Simulation summary

## Mg₂O₄Pd [Cmmm, orthorhombic]
SevenNet-l3i5 (machine-learned potential) results
formation energy: -1.71 eV per atom

## ordered Ba₀.₅Sr₀.₅AgSb₀.₂₅As₀.₇₅ [Cm, monoclinic]
DFT-PBEsol results
remark: doubtful: it relaxed to a cell whose proportions differ from the given one's by over 8%
formation energy: -0.79 eV per atom

## AlKS₂ [Ama2, orthorhombic]
SG4 results
formation energy: -1.19 eV per atom

## Fr2MgH4 [I4/mmm]
DFT-HSE06 results
remark: doubtful: it includes the strain energy of another functional's geometry
formation energy: -0.20 eV per atom

## ordered Cd₀.₅Hg₀.₂₅Zn₀.₂₅Se [Pmm2, orthorhombic]
optB88-vdW results
remark: doubtful: it includes the strain energy of another functional's geometry
formation energy: -0.49 eV per atom

## CHfN₃Ti₃ [Pm-3m, cubic]
DFT-PBEsol results
formation energy: -1.68 eV per atom

## Cu₃TiZn₄ [P4/mmm, tetragonal]
rVV10 results
remark: doubtful: it includes the strain energy of another functional's geometry
formation energy: -0.07 eV per atom

## MgSn2ZnSe4 [P-42m]
DFT (LDA) results
remark: doubtful: it includes the strain energy of another functional's geometry
formation energy: -0.43 eV per atom

## LaMgPd₂Si [I-4m2, tetragonal]
MS2 results
formation energy: -0.64 eV per atom

## Al₅Rh₄Ru [P4/mmm, tetragonal]
DFT-HSE06 results
formation energy: -1.29 eV per atom

## HfSi [Cmcm, orthorhombic]
DFT (LDA) results
formation energy: -0.90 eV per atom
observed: HfSi (Pnma): formation enthalpy -34 kcal/mol, or -0.737 eV/atom (298 K, listed as formation energy)

## CHf₄N₃ [Pmmm, orthorhombic]
TM results
formation energy: -1.73 eV per atom

## Cs3Cl2Br [P-3m1]
SevenNet-0+D3(BJ) (machine-learned potential) results
formation energy: -2.10 eV per atom

## CVZr [Cmmm, orthorhombic]
AM05 results
remark: doubtful: it includes the strain energy of another functional's geometry
formation energy: -0.52 eV per atom

## IrPTe [P213]
WC results
remark: doubtful: it includes the strain energy of another functional's geometry
formation energy: -0.52 eV per atom

## B₂Ru₂Tb [I4/mmm, tetragonal]
DFT-r2SCAN results
formation energy: -0.53 eV per atom

## Al₃Cu₂La [P6/mmm, hexagonal]
rMS-RPBEl results
formation energy: -0.47 eV per atom

## As₆Cu₂Ge₃Pb [P1, triclinic]
DFT-r2SCAN results
formation energy: -0.03 eV per atom

## Cl₄KRbRuSe₂ [I-4m2, tetragonal]
MACE-MPA-0 (machine-learned potential) results
remark: doubtful: it relaxed to a cell whose proportions differ from the given one's by over 8%
formation energy: -0.94 eV per atom

## ordered Cd₀.₅Hg₀.₂₅Mg₀.₂₅S [Pmm2, orthorhombic]
DFT-PBEsol results
formation energy: -0.72 eV per atom

## Al₃CoTa₂ [R-3m, rhombohedral]
SevenNet-l3i5 (machine-learned potential) results
formation energy: -0.44 eV per atom

## ordered Mg₀.₆Hg₀.₄Se [I-4m2, tetragonal]
DFT-HSE06 results
formation energy: -0.97 eV per atom

## Zr2Pt2GaAl [P-6m2]
LAK results
remark: doubtful: it includes the strain energy of another functional's geometry
formation energy: -1.00 eV per atom

## N₂Sc₃ [P-3m1, trigonal]
PET-OMAD-S (machine-learned potential) results
formation energy: -1.71 eV per atom

## GaLiO₂ [I-42d, tetragonal]
r2SCAN+D3(BJ) results
remark: doubtful: it includes the strain energy of another functional's geometry
formation energy: -2.16 eV per atom

## Cl₆CsHfRb [F-43m, cubic]
DFT-PBEsol results
formation energy: -2.07 eV per atom

## B₆YZr₂ [P6/mmm, hexagonal]
DFT-HSE06 results
remark: doubtful: it includes the strain energy of another functional's geometry
formation energy: -0.94 eV per atom

## Al₂Co₃Sc [P4/mmm, tetragonal]
DFT-r2SCAN results
formation energy: -0.40 eV per atom

## C₅CrSi₂W₂ [P3m1, trigonal]
DFT-PBEsol results
formation energy: 0.32 eV per atom

## BaF₆Pt [R-3m, rhombohedral]
optPBE-vdW results
formation energy: -2.58 eV per atom

## AlZr [P4/mmm, tetragonal]
PET-OMAD-S (machine-learned potential) results
formation energy: -0.47 eV per atom
observed: AlZr (Cmcm): formation enthalpy -85 kJ/mol

## PtCoNi2Si2 [P4mm]
PET-OMat-S (machine-learned potential) results
formation energy: -0.52 eV per atom